First-principles data

cesium yttrium cobalt iodide CsY5CoI8 (P4/m, No. 83) by r2SCAN+U+rVV10 → ΔH_f -1.27 eV per atom
GdCd3 (P63/mmc) by r²SCAN → ΔH_f -0.30 eV per atom
iron vanadium oxide FeVO3 (P-1, No. 2) by r2SCAN+U → ΔH_f -2.09 eV per atom
uranium iridium germanide UIrGe (Pnma, No. 62) by PBE → ΔH_f -0.58 eV per atom
rock-salt europium monosulfide (Fm-3m, No. 225) by HSE06+D3 → ΔH_f -2.47 eV per atom; vs observed: formation enthalpy -443.5 kJ/mol
GeNCl (Pmn21, No. 31) by r2SCAN+D4 → ΔH_f -0.53 eV per atom
intermetallic MgNiRhIn (F-43m, No. 216) by r²SCAN → ΔH_f -0.38 eV per atom
Hg2PtSe2 (Pbam) by r2SCAN+rVV10 → ΔH_f -0.15 eV per atom
PbLaO2Cl (Cmcm, No. 63) by r2SCAN+rVV10 → ΔH_f -2.62 eV per atom
lead zirconate titanate 50/50 (I4mm, No. 107) by r2SCANh → ΔH_f -2.62 eV per atom
mercury technetium oxide Hg3Tc2O8 (P-1, No. 2) by r2SCAN+rVV10 → ΔH_f -1.14 eV per atom
Li2HfCl4F2 (I4/mmm, No. 139) by r2SCAN+rVV10 → ΔH_f -2.59 eV per atom
intermetallic ScMgPd2 (Fm-3m, No. 225) by r²SCAN → ΔH_f -0.83 eV per atom
cesium cobalt manganese fluoride Cs2CoMnF6 (Fm-3m, No. 225) by r2SCAN+rVV10 → ΔH_f -2.82 eV per atom
SiCO4 (I-4) by r²SCAN → ΔH_f -1.95 eV per atom
Cs3Mo2Br9 (R3m) by r2SCAN+rVV10 → ΔH_f -1.40 eV per atom